{"compound": "P2Sc3Se", "space_group": "P63/mmc", "method": "r2SCAN", "Drude plasma energy ħΩ_p [eV]": 3.22, "RMS Fermi velocity [×10⁵ m/s]": 5.53, "ρ0 × λ [×10⁻¹⁶ Ω m²]": 26.4, "plasma frequency along the direction where it is lowest [eV]": 0.74, "largest intraband plasma frequency [eV]": 3.91, "product of resistivity and electron mean free path along the most favourable axis [×10⁻¹⁶ Ω m²]": 18.0}
{"compound": "B2NdOs2", "space_group": "Fddd", "method": "r2SCAN", "formation energy from the elements [eV/atom]": -0.51}